Computed values

Within HISS, TaPd (R3̄m, No. 166) is found to have a density of states within about 0.2 eV of the Fermi level of 0.729 states/eV per atom, a mean Fermi velocity of 5.586 10⁵ m/s, a shear modulus (Hill average) of 51.97 GPa, a Young's modulus (Hill average) of 144.0 GPa, an energy relative to the P4/nmm structure of 388.1 meV/atom and a Poisson's ratio (Hill average) of 0.385.
Zr2TiSn2Se10 (P3m1) was studied in rev-vdW-DF2, where its formation energy equals -0.89 eV/atom.
MgTiO₃ (P4mm, No. 99) was studied in HSE06, where its calculated smallest direct gap equals 4.922 eV. Experiment gives MgTiO3 (R-3) a band gap of 3.7 eV (298 K).
MnFe (Cmmm, No. 65) (+2.4% isotropic strain within the (010) plane) was studied in PBEsol (remark: doubtful), where its longest distance from Mn to its first shell of neighbours equals 2.513 Å and its strain normal to the (010) plane equals -2.467 %.
Within PET-MAD-S 1.6 (machine-learned potential), BaAl2S4 (I422) is found to have a lowest optical phonon at the zone centre (negative if imaginary) of 58.40 cm⁻¹.
Within r2SCAN, Sr₅Mn₅O₁₃ (P4/m, No. 83) (remark: not the ground state) is found to have a formation energy of -2.63 eV/atom.
Within PBEsol, Ga6AlN2As5 (Cm) (-1.2% uniaxial strain along [010]) is found to have an energy relative to the unstrained cell of 1.072 meV/atom and a uniaxial stress, positive in tension of -1.460 GPa.
C₃H₃BrN₂O₃ (P2₁/m, No. 11) was studied in rVV10, where its electron effective mass equals 4.12 m_e.
Mg₃Cd₃Se₂Te₄ (P3m1, No. 156) was studied in LDA, where its calculated band gap equals 0.87 eV.
Within r2SCAN+rVV10, HfPt2SSe5 (P3m1) is found to have a volume of 22.3 Å³/atom.
AgZnNbO₄ (I4̄, No. 82) (+0.75% isotropic strain within the (001) plane) was studied in SG4, where its volume equals 16.4 Å³/atom.
Ge3Si3C8 (R3m) was studied in r2SCAN, where its electron effective mass equals 0.27 m_e.